Calculated properties

Q: What does r²SCAN+rVV10 give for Bi-site Fe in BiSbTe3 (P2/m) (chemically ordered alloy)?
A: The closest iron–tellurium distance, charge state 0 is 2.76 Å, the magnitude of the Fe displacement from its lattice site for defect charge 0 is 0.18 Å, the closest iron–tellurium distance, charge state -1 is 2.75 Å and the magnitude of the Fe displacement from its lattice site for defect charge -1 is 0.15 Å.